Relaxed structures from a DFT study of Sn on In's site at the In core of the 30° Shockley partial in InP (F-43m)

They can include metastable forms and reference structures, such as a clean host or a free molecule. Learned potentials proposed many of the starting structures, and made any amorphous part.

The defect in the dipole's cell (In287P288Sn, charge -1), relaxed in r2SCAN:
576
Lattice="22.3452 -20.4671 0.9988 21.172 20.4671 -0.9253 0 0 16.707" pbc="T T T"
P 13.005 9.791 -0.409
In 27.543 7.224 -0.262
P 27.513 9.777 -0.259
In 15.433 10.63 -0.278
In 29.908 10.643 -0.343
P 15.467 13.195 -0.252
P 17.894 6.387 -0.23
P 25.14 6.375 -0.2
In 20.311 7.226 -0.195
P 20.284 9.782 -0.209
In 22.696 10.628 -0.205
P 22.699 13.184 -0.163
In 17.892 14.039 -0.174
In 25.105 14.036 -0.199
P 17.967 16.599 -0.079
P 25.131 16.59 -0.113
In 20.392 17.468 -0.055
In 15.858 0.44 0.033
In 22.939 0.414 0.018
P 13.52 -0.482 0.14
In 27.996 -2.981 0.225
In 13.549 -3.034 0.293
P 32.96 -3.74 0.361
In 11.178 -6.565 0.485
In 32.945 -6.329 0.48
P 11.226 -4.051 0.496
P 8.739 -7.285 0.62
In 6.348 -3.006 0.74
In 35.389 -2.95 0.852
P 6.392 -0.443 0.875
In 4.059 0.47 0.995
P 42.957 -0.44 1.101
In 40.568 0.43 1.165
P 4.404 3.004 1.244
P 35.593 -0.381 1.306
In 6.859 3.833 1.306
P 6.921 6.391 1.418
In 35.945 3.888 1.52
P 9.973 -0.638 1.642
P 35.962 6.433 1.558
In 9.361 7.206 1.615
P 11.89 2.922 1.717
P 33.514 3.114 1.695
In 31.14 7.29 1.697
P 31.132 9.832 1.729
In 11.795 10.67 1.661
In 14.301 3.823 1.843
P 14.243 6.382 1.76
P 28.758 6.394 1.824
In 16.666 7.227 1.848
P 16.653 9.787 1.821
In 26.309 10.629 1.837
In 28.809 3.84 1.879
P 21.524 6.377 1.9
In 23.932 7.225 1.889
P 23.903 9.78 1.881
In 19.073 10.631 1.878
P 19.092 13.19 1.918
P 26.305 13.183 1.875
In 21.507 14.043 1.935
P 31.308 -0.423 1.969
P 19.184 2.975 1.951
P 26.421 2.972 1.951
In 21.593 3.822 1.964
P 21.567 16.602 2.03
In 23.979 17.469 2.002
P 24.177 -0.442 2.104
In 12.244 0.412 2.144
In 19.347 0.426 2.131
In 26.571 0.421 2.061
In 21.94 -16.615 2.249
P 16.949 -0.429 2.183
P 19.529 -17.479 2.297
P 22.006 -14.058 2.334
In 24.425 -13.207 2.339
In 21.996 -6.393 2.337
P 21.929 -3.838 2.26
In 17.102 -2.981 2.297
In 24.341 -2.993 2.266
In 17.2 -13.194 2.396
P 17.2 -10.642 2.425
P 24.448 -10.647 2.369
In 19.61 -9.794 2.374
In 26.87 -9.801 2.413
P 19.584 -7.239 2.356
P 26.863 -7.238 2.382
In 14.754 -6.404 2.446
P 14.71 -3.85 2.407
P 29.241 -3.818 2.352
In 31.666 -2.962 2.403
Sn 33.532 0.683 2.411
In 29.286 -6.387 2.456
In 9.964 -3.101 2.482
P 31.727 -10.682 2.557
In 12.376 -9.816 2.565
P 12.358 -7.269 2.609
P 34.164 -7.216 2.595
In 7.533 -6.435 2.717
In 36.599 -6.401 2.823
P 7.56 -3.886 2.779
In 7.824 0.429 2.808
P 36.658 -3.832 2.914
In 39.111 -3.015 3.015
P 2.972 -0.439 3.103
P 39.37 -0.462 3.237
In 0.585 0.437 3.161
In 37.002 0.395 3.365
P 8.132 2.929 3.377
P 37.104 2.97 3.576
In 10.592 3.723 3.747
P 10.583 6.31 3.725
In 34.778 7.276 3.665
In 32.349 4.003 3.81
P 32.346 6.52 3.79
In 12.999 7.212 3.831
P 13.006 9.788 3.769
In 29.924 10.659 3.829
P 17.887 6.375 3.949
In 27.549 7.243 3.914
P 27.523 9.796 3.917
In 15.43 10.636 3.899
P 15.455 13.204 3.925
P 15.526 2.97 3.969
P 30.02 2.98 3.958
In 17.951 3.817 4.024
In 25.21 3.827 4.032
P 25.149 6.381 3.975
In 20.304 7.222 3.984
P 20.286 9.78 3.968
In 22.699 10.633 3.973
P 22.715 13.192 4.013
In 17.882 14.039 4.009
In 25.124 14.052 3.979
In 30.106 0.41 4.098
P 22.813 2.97 4.059
P 17.945 16.599 4.112
P 25.19 16.612 4.062
In 20.367 17.462 4.126
P 27.735 -0.452 4.184
P 20.584 -0.438 4.205
In 15.658 0.425 4.233
In 22.975 0.42 4.184
P 23.128 -17.473 4.336
In 25.551 -16.611 4.34
In 20.72 -2.989 4.343
In 18.331 -16.619 4.395
P 25.628 -14.054 4.432
In 20.801 -13.205 4.428
P 23.21 -7.241 4.433
In 18.38 -6.394 4.447
P 18.319 -3.841 4.378
P 25.566 -3.844 4.374
In 27.983 -2.997 4.419
P 13.221 -0.437 4.367
P 18.389 -14.06 4.473
In 28.055 -13.209 4.498
P 20.814 -10.646 4.46
P 28.091 -10.644 4.513
In 16.004 -9.797 4.525
In 23.23 -9.799 4.454
P 15.977 -7.248 4.518
In 25.629 -6.401 4.459
P 32.994 -3.734 4.544
In 13.478 -2.985 4.473
P 13.603 -10.653 4.621
In 30.519 -9.796 4.625
P 30.532 -7.218 4.564
In 11.114 -6.357 4.67
In 32.954 -6.327 4.657
P 11.06 -3.768 4.691
P 8.733 -7.258 4.796
In 6.434 -2.999 4.91
In 35.458 -2.99 5.022
P 6.735 -0.441 5.001
In 4.293 0.429 5.138
P 42.88 -0.444 5.291
In 33.603 0.664 5.301
In 40.496 0.431 5.373
P 4.442 2.983 5.411
P 35.835 -0.474 5.477
In 6.883 3.816 5.461
P 6.932 6.38 5.581
In 35.97 3.913 5.682
P 35.979 6.454 5.742
In 9.365 7.206 5.782
In 11.794 10.67 5.837
P 11.841 2.884 5.923
P 33.568 3.132 5.854
P 14.229 6.36 5.942
In 31.134 7.302 5.901
P 31.129 9.841 5.91
In 14.271 3.793 6.033
In 28.798 3.843 6.032
P 28.754 6.397 5.996
In 16.655 7.216 6.024
P 16.648 9.779 5.994
In 26.308 10.623 6.015
P 19.19 2.975 6.125
P 26.412 2.972 6.125
In 21.599 3.821 6.14
P 21.525 6.376 6.076
In 23.934 7.223 6.064
P 23.902 9.777 6.057
In 19.07 10.625 6.054
P 19.095 13.185 6.09
P 26.299 13.176 6.059
In 21.509 14.043 6.106
P 31.45 -0.396 6.16
P 21.574 16.602 6.194
In 23.985 17.478 6.16
P 16.968 -0.437 6.28
P 24.153 -0.445 6.295
In 19.361 0.425 6.266
In 26.539 0.42 6.265
In 21.925 -16.613 6.429
P 21.926 -3.839 6.446
In 24.337 -2.995 6.448
P 19.512 -17.479 6.476
P 22 -14.056 6.511
In 24.416 -13.199 6.518
P 24.446 -10.64 6.545
P 19.584 -7.236 6.541
In 21.995 -6.393 6.518
P 14.71 -3.858 6.533
P 29.259 -3.813 6.528
In 17.101 -2.988 6.453
In 17.214 -13.182 6.576
P 17.205 -10.632 6.61
In 19.615 -9.79 6.555
In 26.87 -9.797 6.594
P 26.866 -7.234 6.558
In 14.759 -6.41 6.604
In 29.291 -6.381 6.635
In 31.685 -2.933 6.575
In 12.098 0.398 6.563
P 31.727 -10.683 6.731
In 12.375 -9.821 6.702
P 12.36 -7.275 6.698
P 34.161 -7.218 6.775
In 7.527 -6.451 6.906
In 9.927 -3.097 6.918
In 36.595 -6.407 7.015
P 7.529 -3.906 7
P 36.649 -3.845 7.129
In 39.09 -2.999 7.208
P 3.001 -0.427 7.191
In 7.68 0.448 7.233
In 0.608 0.437 7.279
P 39.304 -0.442 7.457
In 36.923 0.461 7.612
P 8.087 2.966 7.578
P 9.929 -0.629 7.748
P 37.1 3.013 7.763
In 34.763 7.29 7.844
In 10.561 3.743 7.94
P 10.573 6.324 7.903
P 13.004 9.79 7.945
In 32.353 3.913 7.962
P 32.354 6.46 7.957
In 12.995 7.215 8.008
In 29.908 10.644 8.012
P 15.557 2.974 8.142
P 29.994 3.005 8.121
P 17.894 6.388 8.124
In 27.544 7.224 8.097
P 20.284 9.782 8.145
P 27.513 9.777 8.095
In 15.432 10.629 8.076
P 15.465 13.194 8.103
In 30.171 0.462 8.211
P 22.81 2.967 8.24
In 17.967 3.835 8.197
In 25.212 3.821 8.215
P 25.141 6.375 8.154
In 20.311 7.226 8.16
In 22.696 10.628 8.15
P 22.699 13.185 8.192
In 17.89 14.04 8.181
In 25.104 14.036 8.156
P 25.13 16.59 8.242
P 27.786 -0.435 8.334
P 17.965 16.599 8.278
In 20.389 17.468 8.299
P 20.537 -0.433 8.389
In 15.858 0.441 8.388
In 22.94 0.414 8.371
P 23.134 -17.475 8.501
In 25.559 -16.615 8.499
P 25.576 -3.838 8.548
In 20.702 -2.985 8.521
P 13.521 -0.481 8.494
In 18.334 -16.613 8.583
P 25.63 -14.057 8.598
In 20.804 -13.203 8.609
P 20.82 -10.645 8.638
In 23.234 -9.797 8.634
P 23.216 -7.24 8.61
In 18.365 -6.388 8.626
In 25.634 -6.396 8.635
P 18.296 -3.833 8.557
In 13.549 -3.034 8.647
In 27.993 -2.982 8.587
P 18.394 -14.056 8.653
In 28.061 -13.223 8.665
P 28.091 -10.656 8.687
In 15.988 -9.791 8.704
P 15.957 -7.237 8.698
P 30.528 -7.227 8.742
P 32.979 -3.743 8.722
P 13.576 -10.625 8.799
In 30.517 -9.804 8.802
In 11.178 -6.565 8.838
In 32.948 -6.327 8.836
P 11.226 -4.051 8.849
P 8.739 -7.284 8.974
In 6.348 -3.006 9.095
In 35.418 -2.931 9.204
P 6.391 -0.444 9.23
In 4.057 0.469 9.35
P 42.955 -0.44 9.454
In 40.563 0.425 9.522
P 35.62 -0.395 9.631
P 4.403 3.003 9.599
In 6.858 3.832 9.66
P 6.92 6.39 9.771
In 35.927 3.895 9.873
P 35.971 6.442 9.911
P 9.973 -0.639 9.996
P 33.523 3.126 10.036
In 9.36 7.205 9.969
In 11.794 10.67 10.016
P 11.89 2.921 10.07
P 14.243 6.382 10.114
In 31.144 7.289 10.056
P 31.132 9.832 10.083
In 14.301 3.823 10.197
In 28.819 3.83 10.238
P 28.762 6.388 10.177
In 16.666 7.228 10.202
In 23.934 7.224 10.244
P 16.652 9.788 10.176
P 23.904 9.779 10.235
In 19.072 10.632 10.233
In 26.311 10.629 10.191
P 26.306 13.183 10.229
P 31.267 -0.454 10.318
P 19.185 2.975 10.305
P 26.426 2.97 10.304
In 21.595 3.821 10.319
P 21.525 6.376 10.254
P 19.09 13.192 10.273
In 21.505 14.044 10.289
In 26.573 0.416 10.417
P 21.565 16.603 10.385
In 23.977 17.469 10.357
P 16.951 -0.428 10.537
P 24.176 -0.442 10.457
In 12.244 0.411 10.498
In 19.35 0.426 10.485
In 21.936 -16.618 10.603
P 21.928 -3.838 10.613
In 24.34 -2.994 10.619
P 19.527 -17.483 10.651
P 22.005 -14.061 10.688
In 24.423 -13.211 10.693
P 24.444 -10.651 10.723
In 19.612 -9.791 10.727
P 19.584 -7.237 10.709
P 26.855 -7.248 10.735
In 21.996 -6.392 10.69
P 29.23 -3.839 10.705
In 17.103 -2.98 10.651
In 31.647 -2.956 10.742
In 33.508 0.66 10.672
In 17.204 -13.188 10.751
P 17.203 -10.637 10.779
In 26.866 -9.809 10.767
In 14.755 -6.403 10.8
In 29.277 -6.399 10.81
P 14.711 -3.849 10.76
In 9.964 -3.102 10.835
P 31.726 -10.684 10.911
In 12.376 -9.815 10.92
P 12.359 -7.268 10.963
P 34.163 -7.218 10.951
In 7.535 -6.438 11.072
P 7.561 -3.888 11.133
In 36.597 -6.402 11.18
In 7.824 0.429 11.162
P 36.658 -3.839 11.274
In 39.105 -3.01 11.372
P 2.967 -0.438 11.458
In 0.578 0.435 11.518
P 39.366 -0.46 11.593
In 36.98 0.377 11.702
P 8.132 2.929 11.73
P 37.097 2.961 11.923
In 34.774 7.276 12.015
In 10.591 3.723 12.101
In 32.375 3.989 12.149
P 10.583 6.31 12.078
P 32.347 6.515 12.147
P 13.005 9.789 12.123
In 12.999 7.212 12.185
In 29.927 10.654 12.186
P 15.526 2.97 12.322
P 30.035 2.969 12.309
P 17.887 6.374 12.302
P 25.152 6.379 12.329
In 20.304 7.222 12.337
In 27.554 7.24 12.266
P 20.286 9.78 12.321
P 27.525 9.793 12.27
In 15.429 10.638 12.255
In 22.699 10.633 12.326
P 15.453 13.205 12.283
In 25.124 14.051 12.332
In 30.116 0.39 12.442
P 22.816 2.969 12.414
In 17.951 3.816 12.378
In 25.214 3.823 12.386
P 22.715 13.192 12.366
In 17.88 14.041 12.364
P 25.19 16.612 12.415
P 27.731 -0.452 12.543
In 22.981 0.419 12.541
P 17.941 16.601 12.469
In 20.363 17.464 12.482
P 20.588 -0.437 12.56
In 15.659 0.424 12.587
P 23.125 -17.474 12.69
In 18.317 -16.625 12.748
In 25.549 -16.613 12.694
P 18.32 -3.841 12.732
P 25.561 -3.847 12.726
In 20.721 -2.989 12.697
P 13.221 -0.437 12.721
P 18.389 -14.064 12.825
P 25.627 -14.055 12.786
In 20.799 -13.207 12.781
P 20.813 -10.648 12.814
In 23.228 -9.801 12.808
P 23.207 -7.243 12.786
In 18.38 -6.393 12.801
In 25.626 -6.404 12.812
In 13.478 -2.986 12.827
In 27.978 -2.996 12.765
In 28.054 -13.21 12.852
P 28.09 -10.646 12.867
In 16.004 -9.796 12.878
P 15.978 -7.247 12.871
P 30.531 -7.222 12.916
P 32.987 -3.729 12.889
P 13.603 -10.652 12.975
In 30.518 -9.798 12.979
In 11.114 -6.357 13.025
In 32.95 -6.316 13.008
P 11.06 -3.769 13.044
P 8.735 -7.262 13.151
In 6.434 -2.999 13.263
In 35.452 -2.976 13.372
P 6.734 -0.441 13.355
In 4.292 0.428 13.491
In 33.59 0.65 13.468
P 42.87 -0.442 13.65
In 40.481 0.428 13.731
P 35.83 -0.472 13.833
P 4.441 2.983 13.765
In 6.883 3.816 13.815
P 6.932 6.38 13.935
In 35.953 3.907 14.021
P 35.979 6.45 14.091
In 9.365 7.206 14.136
P 33.569 3.099 14.203
In 11.794 10.673 14.19
P 11.841 2.884 14.277
P 14.23 6.359 14.296
In 31.142 7.29 14.257
P 16.649 9.779 14.348
P 31.131 9.832 14.268
In 14.271 3.793 14.386
In 28.805 3.84 14.368
P 21.526 6.375 14.428
P 28.757 6.395 14.35
In 16.655 7.216 14.377
In 23.935 7.222 14.415
P 23.902 9.777 14.41
In 19.07 10.625 14.407
In 26.308 10.623 14.367
P 19.095 13.185 14.443
P 26.299 13.175 14.411
P 31.469 -0.384 14.516
P 19.19 2.974 14.478
P 26.418 2.97 14.48
In 21.599 3.821 14.493
In 21.51 14.043 14.459
P 21.575 16.602 14.547
In 23.985 17.478 14.512
P 16.969 -0.438 14.633
In 19.362 0.425 14.619
In 26.55 0.417 14.623
P 24.16 -0.444 14.655
P 19.507 -17.481 14.828
In 21.92 -16.615 14.783
P 21.927 -3.839 14.8
In 17.102 -2.988 14.807
In 24.338 -2.995 14.801
P 21.998 -14.057 14.865
In 17.212 -13.184 14.925
In 24.415 -13.2 14.871
P 24.445 -10.642 14.899
In 19.614 -9.79 14.908
In 26.868 -9.799 14.947
P 19.584 -7.236 14.895
P 26.864 -7.236 14.911
In 21.995 -6.393 14.872
P 14.71 -3.859 14.887
P 29.254 -3.817 14.875
In 31.671 -2.911 14.907
In 12.098 0.398 14.916
P 17.205 -10.634 14.963
In 14.759 -6.411 14.958
In 29.288 -6.382 14.983
P 31.727 -10.683 15.085
In 12.376 -9.823 15.055
P 12.36 -7.277 15.052
P 34.159 -7.215 15.126
In 7.528 -6.451 15.259
In 9.927 -3.097 15.271
In 36.592 -6.401 15.371
P 7.529 -3.906 15.353
P 36.64 -3.835 15.486
P 3.001 -0.427 15.545
In 39.083 -2.995 15.563
In 0.607 0.437 15.632
In 7.681 0.448 15.586
P 39.286 -0.439 15.827
In 36.9 0.474 15.94
P 8.088 2.967 15.932
P 9.929 -0.629 16.101
P 37.094 3.018 16.11
In 34.763 7.285 16.188
In 10.561 3.744 16.293
In 32.353 3.89 16.275
P 10.573 6.325 16.257
P 32.36 6.441 16.321
In 12.995 7.216 16.361
In 30.187 0.475 16.531
P 15.556 2.973 16.495
P 29.989 3.013 16.476
In 17.967 3.834 16.549
P 22.81 2.967 16.593
In 25.211 3.822 16.564
P 20.537 -0.434 16.744
P 27.807 -0.431 16.701
P 23.134 -17.474 16.854
In 18.335 -16.613 16.934
In 25.559 -16.614 16.852
P 18.296 -3.834 16.911
P 25.578 -3.836 16.902
In 20.702 -2.985 16.875
P 18.392 -14.056 17.005
P 25.63 -14.056 16.951
In 20.802 -13.203 16.962
In 28.061 -13.222 17.018
P 28.09 -10.654 17.041
P 20.819 -10.645 16.992
In 23.234 -9.797 16.987
P 23.218 -7.239 16.964
In 18.364 -6.389 16.98
In 25.636 -6.394 16.988
In 15.987 -9.794 17.056
P 15.956 -7.24 17.052
P 30.526 -7.225 17.093
P 13.575 -10.63 17.153
In 30.517 -9.802 17.155
